DFT results

Calculations on In₄AlPBi₄ [I4̄m2, No. 119] with GGA-PBEsol yield a formation energy per atom of 0.1 eV per atom. With SevenNet-l3i5 (machine-learned potential), we obtain for MgPbSn₄Se₆ [P2/m, No. 10] a formation energy per atom of -0.6 eV per atom. Calculations on Ti₃Cu₂Al [P4/mmm, No. 123] with PET-OMat-S (machine-learned potential) yield a formation energy per atom of -0.2 eV per atom. With r²SCAN, we obtain for In₃P₂As [I4̄m2, No. 119] a formation energy per atom of -0.4 eV per atom. With SevenNet-l3i5+D3(BJ) (machine-learned potential), we obtain for ZnHgSi₂O₆ [R3, No. 146] a formation energy per atom of -1.8 eV per atom. Calculations on Mg2PbS3 [P-3m1] with GGA-PBEsol yield a formation energy per atom of -1.1 eV per atom. With r2SCAN+SOC, we obtain for Mg4PdAg2 [R-3m] a formation energy per atom of -0.3 eV per atom. Calculations on Cd₃HgSeTe₃ [Amm2, No. 38] with r²SCAN yield a formation energy per atom of -0.4 eV per atom. Calculations on AgAuGa₂Se₄ [P2/m, No. 10] with r2SCAN+D3(BJ)+SOC yield a formation energy per atom of -0.4 eV per atom. Calculations on Pd₄AlGa₃ [Im3̄m, No. 229] with r²SCAN yield a formation energy per atom of -0.6 eV per atom. Calculations on Zr₆Ti₄CuAg [I4/mmm, No. 139] with SOGGA yield a formation energy per atom of 0.0 eV per atom. With RPA@r2SCAN, we obtain for AgZn2AlO4 [I-42m] a formation energy per atom of -1.9 eV per atom. With HSE, we obtain for MoP (molybdenum phosphide) [Cmcm, No. 63] a formation energy per atom of -0.4 eV per atom. With r2SCAN-L, we obtain for Ti₃Ir₂Pd [P4/mmm, No. 123] (remark: doubtful: it includes the strain energy of another functional's geometry) a formation energy per atom of -0.8 eV per atom. With PET-OMat-S (machine-learned potential), we obtain for ScNb₂Ru₃ [P4/mmm, No. 123] a formation energy per atom of -0.4 eV per atom. Calculations on AuAg2Zn [I-4m2] with r²SCAN yield a formation energy per atom of -0.1 eV per atom. With r²SCAN, we obtain for Cu₄ZrTe₄ [I4̄2m, No. 121] a formation energy per atom of -0.4 eV per atom. Calculations on Lu₂NbBiO₈ [C2, No. 5] with r2SCAN+rVV10 yield a formation energy per atom of -2.9 eV per atom. With HSE, we obtain for Ti₂Os [P3̄m1, No. 164] a formation energy per atom of -0.6 eV per atom. Calculations on KGa₂F₇ [Cmmm, No. 65] with MS-PBEl (remark: doubtful: it includes the strain energy of another functional's geometry) yield a formation energy per atom of -2.5 eV per atom. With r²SCAN, we obtain for Al4AsBi3 [Pmm2] a formation energy per atom of -0.1 eV per atom. Calculations on MgCd₂Sn₂Se₅ [R3m, No. 160] with vdW-DF yield a formation energy per atom of -0.7 eV per atom. Calculations on Ba4Mg2Sb3As [Cm] with LAK (remark: doubtful: it includes the strain energy of another functional's geometry) yield a formation energy per atom of -1.0 eV per atom. With PBEsol+SOC, we obtain for Li₂AcBSeS₃ [Cm, No. 8] (remark: doubtful: it includes the strain energy of another functional's geometry) a formation energy per atom of -1.3 eV per atom. With DFT-LDA, we obtain for AcInTe2 [P21/m] a formation energy per atom of -1.1 eV per atom. With PET-MAD-S 1.6 (machine-learned potential), we obtain for VWGe2Si2 [C2/m] a formation energy per atom of -0.1 eV per atom. With r2SCAN+SOC, we obtain for Nb₂WMo₉ [Immm, No. 71] a formation energy per atom of -0.1 eV per atom. With r2SCAN+SOC, we obtain for Mg₂Cd₅Te₇ [R3m, No. 160] (remark: doubtful: it includes the strain energy of another functional's geometry) a formation energy per atom of -0.7 eV per atom. Calculations on Cs2KRhF6 [Fm-3m] with r²SCAN yield a formation energy per atom of -2.7 eV per atom. With PBEsol+D3, we obtain for BiAlF6 [R-3] (remark: doubtful: it relaxed to a cell whose proportions differ from the given one's by over 8%) a formation energy per atom of -3.0 eV per atom. With r²SCAN, we obtain for RhIn2 [Fm-3m] a formation energy per atom of -0.4 eV per atom. Calculations on HfTiGe₄ [Amm2, No. 38] with HSE yield a formation energy per atom of -0.5 eV per atom.